compound; space group; system; functional; remark; ionisation energy [eV]
ZnMg2O3(0 0 1) slab; Immm, No. 71; 18.1 Å film; HSE06; -; 5.47
MoSTe; P-3m1, No. 164; sheet, 1 layer; PBE+D3(BJ); doubtful; 4.43
Al2O3; -; (0001) film, about 11 Å thick, with Y for the outermost Al; PBE; -; 1.71
wurtzite BP; P63mc; (11-20) surface, 9.5 Å film; RPBE; -; 5.51
Si3GeSn2; P3m1; (11-20) surface, 8.3 Å film, hydrogen-capped; PBE; -; 4.61
Ti2Sn2MoSe10; C2; sheet, 2 layers; r²SCAN+rVV10; doubtful: the cells may differ in a second way, such as a distortion that only some of them made, so their differences needn't come from the stated change; 5.70
monoclinic InSe; C2/m; sheet, 3 layers; r²SCAN+D4; -; 5.65
Sn2HfS5Se; Cm, No. 8; sheet, 1 layer; rev-vdW-DF2; doubtful; 6.48
AlInCdO4(11-20) slab; R3m, No. 160; 5.0 Å film; HSE06; -; 6.50
β-Si3N4(0001) slab; -; 5.8 Å film; LDA; -; 6.47
SnGeS2Se2; Pm, No. 6; sheet, 2 layers; vdW-DF-cx; doubtful; 5.75
chalcopyrite AgGaS2; I-42d; (110) surface, 6.1 Å film; PBE0@PBE; -; 7.16